DFT results

Ca5Sn2Sb (Fmmm), Zn replacing Sn (Zn_Sn), 1 out of 8 by HSE => D(E) averaged from about 0.4 eV below to about 0.4 eV above EF 0.338 states/eV per atom
(11-20)-oriented Ti6Ta2Mo surface (P-3), thickness t = 15.7 Å by r²SCAN+SOC => E_vac − EF 3.49 eV
CoRu5Ni6Cu3 (P31m) by GGA-PBEsol => formation energy from the elements 0.09 eV/atom
K2ScBiTe4 (P2/m), Se replacing Te (Se_Te) (next to 2 Bi, 3 K and 1 Sc), 1 out of 16 by GGA-PBEsol => substitutional energy -0.47 eV
MnFe5Ge3 (P-31m), Ti replacing Mn (Ti_Mn) (8-fold site), 1 out of 4 by r²SCAN (remark: doubtful) => substitutional energy -0.88 eV
Ti3W5O16 (P1) by TM (remark: doubtful: it includes the strain energy of another functional's geometry) => mixing energy relative to TiO2 and WO2 in the P21/c structure 2.475 meV per atom
SrCdAsI (R-3m) by PET-OMat-S+D3(BJ) (machine-learned potential) => minimum optical phonon frequency ω_min at the Γ point (imaginary modes negative) 27.09 cm-1
(0001)-oriented hexagonal LaBr3 surface, thickness t = 6.7 Å by r²SCAN+D4 => ionization potential 6.79 eV